| compound | symmetry | system | theory | remark | result |
|---|---|---|---|---|---|
| wurtzite GaN | P63mc | Fe on Ga's site next to interstitial N, charge +1, spin 5/2, about C1 symmetry, nucleus: Ga with 4 N at 1.90 to 2.01 Å, 3.47 Å from the atom with the most spin | HSE06 | a state with opposed spins is lower; not HSE06's ground state | quadrupole coupling eQVzz/h of ⁶⁹Ga 51.1 MHz; field-gradient asymmetry η 0.21; net spin on the atom (in its Voronoi cell) 0.035 electrons; net s spin on the atom (in its PAW sphere) 0.006 electrons; net p spin on the atom (in its PAW sphere) 0.031 electrons; net d spin on the atom (in its PAW sphere) 0.007 electrons |
| β-gallium(III) oxide | C2/m, #12 | Se_O, charge +3, spin 1/2, on the O site with 3 Ga at a mean 1.91 Å, about C1 symmetry, nucleus: Ga with 5 O at 1.88 to 2.02 Å and 1 Se at 2.89 Å, 2.89 Å from the atom with the most spin | DD-PBE0 on HSE06 geometries | this charge is never the stable one | quadrupole coupling eQVzz/h of ⁶⁹Ga 19.7 MHz; net spin on the atom (in its Voronoi cell) 0.004 electrons |